Crystal	Symmetry	Case	Theory	Bader charge on Ga for defect charge state q = 0 [e]
Al8SbAs7	#216	Ga-on-Al substitution (Ga_Al), ordered-alloy host, Wyckoff position 16e, coordinated by 3 As and 1 Sb (mean bond length 2.49 Å)	r²SCAN	0.68